HSE06 run on H interstitial near the amorphous La2O3/amorphous HfO2 interface, site in a-HfO2 at 3.8 Å from interface no. 1, bound to 1 O in the +1 state and to 2 Hf plus 2 La in the -1 state (remark: one site in one model; one charge is only metastable; its depth differs with its charge; this method missed its lab check) finished: (+1/0) charge transition level above the VBM of amorphous La2O3 = 4.96 eV, separation between the amorphous La2O3 conduction-band edge and the +1/0 trap level, EC − Et = -0.24 eV, (+1/0) charge transition level above the VBM of amorphous HfO2 = 5.64 eV, separation between the amorphous HfO2 conduction-band edge and the +1/0 trap level, EC − Et = -0.08 eV
TASK run on interstitial H near the interface of amorphous La2O3 on amorphous SiO2, 1.6 Å into the amorphous La2O3 from interface 2, bonded to 1 La + 1 O at charge +1, bonded to 3 La at charge -1 (remark: one site in one model; the same calculation in HSE06 missed its lab check) finished: (+1/-1) charge transition level above the VBM of amorphous La2O3 = 2.62 eV